r2SCAN predicts that an O atom (bonded to 3 In and 1 Zn at 2.02 to 2.18 Å) in amorphous indium gallium zinc oxide with an atomic ratio of In:Ga:Zn = 5:1:6 (defect-free, quenched sample 6) (remark: such values missed their lab check; a learned potential made the glass) has a ¹⁷O QCC (C_Q) of 2.05 MHz and a η (EFG) of 0.77. HSE06 on r2SCAN geometries predicts that an O atom (bonded to 4 In; 3.31 Å from the defect) at interstitial H (charge -1; as a hydroxyl; nearest metals Ga at 2.4 Å, In at 2.5 Å, In at 2.6 Å, In at 2.6 Å and In at 2.9 Å) in amorphous InGaO_x (In/Ga = 2/1) (remark: such values missed their lab check; a learned potential made the glass; it may ionize in a larger cell; metals trap two of the electrons, and in HSE06 such forms are almost never as stable as charge +1; the sign means little, as η is near 1) has a ¹⁷O QCC (C_Q) of 3.02 MHz. HSE06 on r2SCAN geometries gives an O atom (bonded to 3 Ga; 3.59 Å from the defect) at an O vacancy holding two H (charge +2; as one H on metal and a hydroxyl; the missing O was bonded to 3 Ga; nearest metals Ga at 1.9 Å, Ga at 2.0 Å, Ga at 2.1 Å, Zn at 3.0 Å and Ga at 3.1 Å) in amorphous GaZnO_x (Ga/Zn = 5/1) (remark: such values missed their lab check; a learned potential made the glass) a ¹⁷O QCC (C_Q) of 5.73 MHz. r2SCAN predicts that an O atom (bonded to 2 In and 1 Ga; 2.59 Å from the defect) at interstitial H (charge -1; as a hydroxyl; nearest metals In at 2.5 Å, Ga at 2.7 Å, In at 2.8 Å, In at 2.8 Å and In at 3.1 Å) in amorphous InGaO_x (In/Ga = 3/1) (remark: such values missed their lab check; a learned potential made the glass; metals trap two of the electrons, and in HSE06 such forms are almost never as stable as charge +1) has a ¹⁷O QCC (C_Q) of 4.95 MHz and a η (EFG) of 0.77. HSE06 on r2SCAN geometries gives an O atom (bonded to 4 In at 2.10 to 2.23 Å) in amorphous form of In₂O₃ (defect-free, quenched sample 7) (remark: such values missed their lab check; a learned potential made the glass) a ¹⁷O QCC (C_Q) of 4.75 MHz. LAK on r2SCAN geometries predicts that an O atom (bonded to 2 Ga and 2 Zn; to 1 Ga and 2 Zn without the defect; 3.11 Å from the defect) at an O vacancy with one H 2.8 Å away (charge -1; as H on metal; the missing O was bonded to 1 Ga and 2 Zn; the metals nearest to the vacant site are Zn at 1.5 Å, Ga at 1.6 Å, Zn at 1.9 Å, Zn at 3.2 Å and Zn at 3.5 Å) in amorphous GaZnO_x (Ga/Zn = 1/5) (remark: such values missed their lab check; a learned potential made the glass; metals trap two of the electrons, and in HSE06 such forms are almost never as stable as charge +1) has a ¹⁷O QCC (C_Q) of 2.14 MHz. LAK on r2SCAN geometries gives an O atom (bonded to 3 In and 1 Zn; 3.96 Å from the defect) at interstitial H (charge -1; as H on metal; nearest metals Zn at 1.7 Å, In at 2.0 Å, Zn at 2.5 Å, In at 3.1 Å and In at 3.3 Å) in amorphous InZnO_x (In/Zn = 2/1) (remark: such values missed their lab check; a learned potential made the glass; usually not the lowest form at this charge; includes a lasting rearrangement of the glass) a ¹⁷O QCC (C_Q) of 2.17 MHz. r2SCAN predicts that an O atom (bonded to 3 Ga at 1.83 to 1.93 Å) in amorphous In-Ga-Zn oxide (In:Ga:Zn = 1:4:1) (defect-free, quenched sample 7) (remark: such values missed their lab check; a learned potential made the glass) has a ¹⁷O QCC (C_Q) of 6.10 MHz and a η (EFG) of 0.17. LAK on r2SCAN geometries predicts that an O atom (neighbours Ga at 1.83 Å (which has 4 O), Ga at 1.84 Å (4 O), In at 2.33 Å (4 O); 3.62 Å from the defect) at an O vacancy (charge 0; the missing O was bonded to 1 In, 1 Ga and 1 Zn; nearest metals Zn at 1.5 Å, In at 1.6 Å, Ga at 2.6 Å, Ga at 3.3 Å and In at 3.7 Å) in InGaZnO₄ (amorphous, quench rate = 3 K/ps) (remark: such values missed their lab check; a learned potential made the glass) has a ¹⁷O QCC (C_Q) of 5.07 MHz and a η (EFG) of 0.62. LAK on r2SCAN geometries gives an O atom (bonded to 3 In; 3.10 Å from the defect) at two interstitial H from a split H2 (charge 0; as one H on metal and a hydroxyl; the metals nearest to either H are In at 1.8 Å, Zn at 2.3 Å, In at 2.6 Å, In at 2.8 Å and In at 3.2 Å) in amorphous InZnO_x (In/Zn = 5/1) (remark: such values missed their lab check; a learned potential made the glass) a ¹⁷O QCC (C_Q) of 4.83 MHz. LAK on r2SCAN geometries gives an O atom (neighbours Ga at 1.88 Å (which has 4 O), In at 2.08 Å (4 O), In at 2.13 Å (4 O); 2.35 Å from the defect) at an O vacancy (charge 0; the missing O was bonded to 3 In and 1 Ga; nearest metals In at 1.6 Å, In at 2.0 Å, Ga at 2.4 Å, In at 2.4 Å and In at 3.7 Å) in amorphous In-Ga oxide (In:Ga = 1:1) (remark: such values missed their lab check; a learned potential made the glass) a ¹⁷O QCC (C_Q) of 5.40 MHz and a η (EFG) of 0.22. r2SCAN gives an O atom (bonded to 1 Ga and 2 Zn; 2.45 Å from the defect) at an O vacancy with one H 2.0 Å away (charge -1; as H on metal; the missing O was bonded to 2 Ga and 2 Zn; the metals nearest to the vacant site are Ga at 1.5 Å, Zn at 1.6 Å, Ga at 2.0 Å, Zn at 2.7 Å and Zn at 2.8 Å) in amorphous GaZnO_x (Ga/Zn = 2/1) (remark: such values missed their lab check; a learned potential made the glass; metals trap two of the electrons) a ¹⁷O QCC (C_Q) of 3.58 MHz and a η (EFG) of 0.52.